Calculated properties

## GeSi2N4 (Pm)
PET-OMat-S+D3(BJ) (machine-learned potential) results
ΔHf: -0.91 eV per atom